Computed values

We ran r²SCAN+rVV10//rev-vdW-DF2 on the reaction Co(cyclo[C(CHCH3)CHCHCHCH])(EtCp)* → Co(EtCp)* + cyclo[C(CHCH3)CHCHCHCH]* on Co/Si-terminated CoSi2(110) (remark: the same calculation in rev-vdW-DF2 missed its lab check) and found that its forward activation barrier from the adsorbed reactant is 0.50 eV.
We ran harmonic transition-state theory on r²SCAN+rVV10//rev-vdW-DF2 on the reaction Zn(C2H5)Cl* → ZnCl* + C2H5* on Ir(111) (remark: the same calculation in rev-vdW-DF2 missed its lab check on barriers; a bond is so stretched that an adsorbate may be little more than its pieces) and found that its log10 of the rate constant of the forward reaction in s⁻¹ at 200 °C is 9.9, its log10 of the rate constant of the forward reaction in s⁻¹ at 300 °C is 10.2 and its log10 of the rate constant of the forward reaction in s⁻¹ at 400 °C is 10.3.